We ran MGGAC on a neutral N vacancy in BaPtN (P42/mmc) (24-atom cell) and found that its electronic DOS in a window of about ±0.4 eV centered on the Fermi energy is 0.362 states/eV per atom.
We ran PBEsol on Ca substituting for Ti in AlB2-type TiB2 (P6/mmm) (1 in 8) and found that its electronic DOS in a window of about ±0.4 eV centered on the Fermi energy is 0.177 states/eV per atom.
We ran HSE06 on F substituting for O (next to 2 Ti and 1 W) in WTiO4 (I-4m2) (25% F) and found that its electronic DOS in a window of about ±0.4 eV centered on the Fermi energy is 0.206 states/eV per atom.
We ran r2SCAN on Pd₃In intermetallic (Pm3̄m) and found that its electronic DOS in a window of about ±0.4 eV centered on the Fermi energy is 0.703 states/eV per atom.
When Au₄Ag₂LiCd₂ intermetallic (Cm) is calculated with LDA, the electronic DOS in a window of about ±0.4 eV centered on the Fermi energy is 0.265 states/eV per atom.
We ran vdW-DF-cx on a substitutional Zr impurity at the Sc site (8-fold site) in scandium silicide (Sc₅Si₃) (P6₃/mcm) (1 out of 30) and found that its electronic DOS in a window of about ±0.4 eV centered on the Fermi energy is 0.712 states/eV per atom.
When Heusler HfCo₂Al is calculated with BEEF-vdW, the electronic DOS in a window of about ±0.4 eV centered on the Fermi energy is 0.473 states/eV per atom, the near-EF spin polarization is 49.77 % and the highest spin moment of any atom is 0.600 μ_B.
We ran r²SCAN+rVV10 on a substitutional Ir impurity at the Rh site (next to 12 Rh) in TaRh₇ intermetallic (Fm3̄m) (1 out of 28) and found that its electronic DOS in a window of about ±0.4 eV centered on the Fermi energy is 0.973 states/eV per atom.
When a substitutional Pt impurity at the W site in WGe₂ (tungsten digermanide) (I4/mmm) (1 out of 9) is calculated with BLYP, the electronic DOS in a window of about ±0.4 eV centered on the Fermi energy is 0.291 states/eV per atom.
When a substitutional Sn impurity at the Ga site (site 3 of 3) in Mg₂AgGa₈ intermetallic (Cmmm) (1 out of 24) is calculated with r²SCAN+D3(BJ), the electronic DOS in a window of about ±0.4 eV centered on the Fermi energy is 0.331 states/eV per atom.
When MnFePd₄Al₈ intermetallic (P2/m) is calculated with PBEsol, the electronic DOS in a window of about ±0.4 eV centered on the Fermi energy is 0.482 states/eV per atom, the near-EF spin polarization is -37.17 %, the highest spin moment of any atom is 2.031 μ_B and the ΔE_mix vs. R3̄m MnPd₂Al₄ and R3̄m FePd₂Al₄ is 1.999 meV atom⁻¹.
When Ti3CuPt2 (P4/mmm) is calculated with r2SCAN, the electronic DOS in a window of about ±0.4 eV centered on the Fermi energy is 1.064 states/eV per atom, the G_VRH is 70.40 GPa, the Young's modulus E in the Hill approximation is 187.5 GPa, the elastic stiffness constant C11 is 264.4 GPa, the elastic stiffness constant C12 is 131.8 GPa and the elastic stiffness constant C13 is 153.3 GPa.
When Au4In2SnSb (I4/mmm) is calculated with PBEsol, the electronic DOS in a window of about ±0.4 eV centered on the Fermi energy is 0.401 states/eV per atom.
When a substitutional Zn impurity at the Pt site in TiCoPtCu intermetallic (Pmmm) (1 out of 8) is calculated with optB88-vdW, the electronic DOS in a window of about ±0.4 eV centered on the Fermi energy is 0.646 states/eV per atom.
We ran LDA on Sc substituting for V in TaWV2Se8 (Imm2) (1 in 4) and found that its electronic DOS in a window of about ±0.4 eV centered on the Fermi energy is 0.644 states/eV per atom, its total spin moment per cell is 0.004 μ_B and its highest spin moment of any atom is 0.003 μ_B.
We ran HISS on a substitutional Al impurity at the Zn site in RuZn₄ intermetallic (I4/m) (1 out of 20) and found that its electronic DOS in a window of about ±0.4 eV centered on the Fermi energy is 0.195 states/eV per atom.
We ran GFN1-xTB (tight binding) on a substitutional As impurity at the Sn site in Chevrel-phase Mo₆SnSe₈ (1 out of 4) and found that its electronic DOS in a window of about ±0.4 eV centered on the Fermi energy is 0.749 states/eV per atom.
When Ta substituting for Ge in A15 Nb3Ge (Pm-3n) (1 in 8) is calculated with LDA, the electronic DOS in a window of about ±0.4 eV centered on the Fermi energy is 0.977 states/eV per atom.
When Sr₅Al₆ intermetallic (P6̄m2) is calculated with r²SCAN-L, the electronic DOS in a window of about ±0.4 eV centered on the Fermi energy is 0.601 states/eV per atom.
When GaAl₂PAs₂ (C2/m) is calculated with r2SCAN, the electronic DOS in a window of about ±0.4 eV centered on the Fermi energy is 0.365 states/eV per atom.
We ran r2SCAN on a substitutional In impurity at the Si site in cobalt aluminum silicide (CoAl₆Si₂) (P31m) (1 out of 12) and found that its electronic DOS in a window of about ±0.4 eV centered on the Fermi energy is 0.240 states/eV per atom.
We ran r²SCAN+SOC on a neutral Ti-site vacancy in titanium tantalum antimonide (TiTaSb) (I4/mmm) (supercell size: 30 atoms) and found that its electronic DOS in a window of about ±0.4 eV centered on the Fermi energy is 0.619 states/eV per atom.
When Zr₂HfTaC₂N₂ (C2/m) is calculated with PBEsol, the electronic DOS in a window of about ±0.4 eV centered on the Fermi energy is 0.288 states/eV per atom.
We ran rev-vdW-DF2 on a substitutional Al impurity at the In site in calcium iridium indium nitride (Ca₂IrInN) (P4/mmm) (1 out of 6) and found that its electronic DOS in a window of about ±0.4 eV centered on the Fermi energy is 0.455 states/eV per atom.
When a substitutional In impurity at the Si site (next to 1 Mo, 5 Pt and 2 Si) in molybdenum platinum silicide (MoPt₂Si₃) (Pmc2₁) (1 out of 12) is calculated with HSE06, the electronic DOS in a window of about ±0.4 eV centered on the Fermi energy is 0.155 states/eV per atom.
When a substitutional Ag impurity at the Rh site in TiRh₃ intermetallic (Pm3̄m) (1 out of 24) is calculated with r2SCAN, the electronic DOS in a window of about ±0.4 eV centered on the Fermi energy is 0.814 states/eV per atom.
When a substitutional Zn impurity at the In site in InGa₂BAs₄ (R3m) (1 out of 4) is calculated with AM05, the electronic DOS in a window of about ±0.4 eV centered on the Fermi energy is 0.105 states/eV per atom.
When Y6N5F (C2/m) is calculated with HSE12s, the electronic DOS in a window of about ±0.4 eV centered on the Fermi energy is 0.186 states/eV per atom.
When Pt substituting for Ni in Y2NiGe3 (P6/mmm) (1 in 4) is calculated with HSE06, the electronic DOS in a window of about ±0.4 eV centered on the Fermi energy is 0.290 states/eV per atom.
We ran r²SCAN-L on a substitutional Cd impurity at the Mn site (4-fold site) in copper manganese sulfide (CuMn₅S₈) (I4̄m2) (1 out of 10) and found that its electronic DOS in a window of about ±0.4 eV centered on the Fermi energy is 0.540 states/eV per atom, its near-EF spin polarization is -65.34 %, its total spin moment per cell is 13.05 μ_B and its highest spin moment of any atom is 3.746 μ_B.
When a substitutional Ge impurity at the Si site (8-fold site) in strontium silicide (Sr₃Si₅) (P31m) (1 out of 15) is calculated with HSE06, the electronic DOS in a window of about ±0.4 eV centered on the Fermi energy is 0.258 states/eV per atom.
We ran r2SCAN on a neutral Au-site vacancy (7-fold site) in gold indium antimonide (Au₄In₂Sb) (P2₁/m) (supercell size: 28 atoms) and found that its electronic DOS in a window of about ±0.4 eV centered on the Fermi energy is 0.385 states/eV per atom.